First-principles data

## hydrolysis of the Ti–O bond in the TiO2 cluster model Ti(OH)2F-OTi(OH)3 by H2O in aqueous solution, extra explicit H2O: 3, medium: pure water, reaction: hydrolysis
ωB97M-V/SMD//B3LYP-D4 results
remark: this method missed its lab check; the metal has fewer neighbors than in many solids, so may react far more easily than its film; the metal may hold too few waters; ωB97M-V's barriers on metals are below measured ones; forms with a further bridge, which can be much lower, were left out
gas-phase electronic contribution to ΔG‡ at 25 °C: 55.2 kJ mol⁻¹
solvation contribution to the Gibbs free energy of activation (implicit solvent, 25 °C): -10.1 kJ mol⁻¹
contribution of the zero-point energy change to the free energy of activation at 25 °C: -4.3 kJ mol⁻¹
ΔH_therm contribution to ΔG‡(25 °C): -1.8 kJ mol⁻¹
activation entropy term −TΔS‡ at 25 °C: 2.8 kJ mol⁻¹

## aqueous TiF3-OTi(OH)3 + OH⁻ reaction (Ti–O cleavage, TiO2 cluster model), 3 extra explicit H2O, [etchant] = 1 M, hydrolysis pathway
ωB97M-V/SMD//B3LYP-D4 results
remark: this method missed its lab check; the metal has fewer neighbors than in many solids, so may react far more easily than its film; the metal may hold too few waters; ωB97M-V's barriers on metals are below measured ones; forms with a further bridge, which can be much lower, were left out
gas-phase electronic contribution to ΔG‡ at 25 °C: 36.3 kJ mol⁻¹
solvation contribution to the Gibbs free energy of activation (implicit solvent, 25 °C): 19.8 kJ mol⁻¹
contribution of the zero-point energy change to the free energy of activation at 25 °C: -9.0 kJ mol⁻¹
ΔH_therm contribution to ΔG‡(25 °C): 0.4 kJ mol⁻¹
activation entropy term −TΔS‡ at 25 °C: -2.9 kJ mol⁻¹